formula & space group & case & experimental value & method & remark & result \\
\hline
tetragonal ordered Hf0.2Zr0.8O2 & I4/m & - & - & PBEsol & - & E_f -3.52 eV atom⁻¹ \\
InAs & - & (001)-oriented film, thickness ≈ 14 Å, N substituted for the outermost As & - & PBE & - & density of states within about 0.2 eV of the Fermi energy 0.683 states/eV per atom \\
cubic Co & Fm-3m & (111) facet, t_film = 12.2 Å & Co (fcc, Fm-3m): work function = 5 eV & revPBE & - & workfunction 4.89 eV \\
Sc4SSe3Te2 & - & Br substituting for Te in a sheet, 1 in 4 & - & PBE & doubtful & workfunction 5.17 eV \\
Rh & Fm-3m & (110) surface, 8.0 Å film & bulk Rh (Fm-3m): band gap = 0 eV (a metal, no gap) & r2SCAN & - & theoretical bandgap energy 0.00 eV \\
BiSbSeTe2 & - & isolated sheet & - & r2SCAN+D3(BJ) & doubtful & conduction band minimum below the vacuum level 4.45 eV \\
tetragonal ordered Hg0.5Cd0.5Te & P-4m2 & - & - & revPBE+D3(BJ) & - & mean atomic volume 34.6 A^3/atom \\
monoclinic Al2Fe2Co & C2/m & - & - & PBE & - & magnetic moment per atom 1.13 Bohr magnetons per atom \\